Computed values

Task: estimate the r2SCAN+rVV10 result for amorphous Ge$_{0.35}$Se$_{0.65}$ (remark: a learned potential made the glass).
Answer: Born effective charge averaged over Ge atoms 2.33 e and Born effective charge averaged over Se atoms -1.25 e

Q: What does r2SCAN+rVV10 give for amorphous Ta$_{0.72}$Zr$_{0.23}$Nb$_{0.05}$O$_{2.385}$ (remark: a learned potential made the glass)?
A: The Born effective charge averaged over Nb atoms is 5.39 e, the Born effective charge averaged over O atoms is -2.48 e, the Born effective charge averaged over Ta atoms is 6.08 e and the Born effective charge averaged over Zr atoms is 5.51 e.